formula & space group & functional & result \\
\hline
ClI3PbTl2 & Cm & PBEsol & electron band mass 0.46 m_e \\
Ag4ScY & C2/m & HSE06 & density of electronic states g(E) within roughly 0.2 eV on either side of the Fermi level 0.331 states/eV per atom; G_VRH 37.62 GPa; modulus of elasticity (Hill average) 97.86 GPa; Poisson's ratio (Voigt–Reuss–Hill average) 0.301; isotropic aggregate V_P 4.130 km s⁻¹; transverse sound velocity v_t of the polycrystalline aggregate 2.205 km s⁻¹ \\